DFT results

crystal, symmetry, system, theory, remark, result
bare molybdenum(110), -, "reaction Ru(tmm)(CO)3 → Ru(tmm)(CO)3* (between the inhibitors; Ru(tmm)(CO)3 = tricarbonyl(trimethylenemethane)ruthenium) at a full inhibitor layer of ethanol (bound by EtOH → C2H5O* + ½ H2; 5.9 per nm²), less one molecule per cell,, 1.54 nm² cell, gas at 10 Pa", transition-state theory on optB88-vdW//r²SCAN+rVV10, "not checked against measurements; a lower path may exist; from a constrained structure, not a true saddle; the inhibitors move aside, over an unknown barrier; the reference layer relaxed to a lower form; the top may be a constrained point on the way into the layer; with estimated vibrations", log10 of the rate constant of the reaction from the adsorbed state in s⁻¹ (250 °C) 1.0
Ta, No. 229, -, PBEsol + non-self-consistent spin-orbit coupling on rescaled r²SCAN geometries, -, bulk density of states at the Fermi level 1.30 states/(eV atom)
"hydroxylated monoclinic ZrO2(-111), with 4.5 bridging OH per nm²", -, "band of the bend of OH bonded to two Zr (the lower in wavenumber of 2 such; 2 modes per cell) at the reacting site after the step O-H* + HfCl4 → O-HfCl3* + HCl, 1.3 nm² cell", rev-vdW-DF2, not checked against measurements; the product may have lower forms, "infrared intensity (per cell, field normal to the surface) 14 km/mol"
polar orthorhombic (Pca21) Hf0.5Zr0.5O2 with Ba on 3.12% of the cation sites and compensating vacancies on 1.56% of the O sites, -, "stress-free, one quasi-random Zr16Hf15BaO63 cell", HSE06 on r²SCAN+rVV10 geometries, not checked against measurements, calculated band gap (counting any defect levels) 5.40 eV